DFT results

monoclinic NbWPd2Si2 (P21/m), (010) surface, film 3.7 angstroms in thickness | r2SCAN | workfunction: 4.67 eV
MgZrAl, (10-10) film, about 14 Å thick (on the ordered crystal's own axes) | LDA | workfunction: 4.11 eV